Simulation summary

Formula, System, Theory, Remark, d(P–O) between the attacked and leaving atoms [angstrom], d(P–F) between the attacked atom and the F from the molecule [angstrom], Internuclear distance r from the transferred H to the F of the attacking molecule [angstrom], Distance of the transferred hydrogen atom from the leaving oxygen atom [angstrom]
"BPSG (Si28B6P4O75 model, Si:B:P = 14:3:2)", "reaction P-O + HF → P-F + H-O of one molecule with one P-O bond, at one 1.56 Å bond picked for a low transition state, with the attacked P bonded to 4 O, and the leaving O to 1 P and 1 Si at an angle of 147° to the bond, with the molecule beside it, before it reacts", r2SCAN+rVV10, the glass is a bond-switching model, 1.55, 2.95, 0.99, 2.85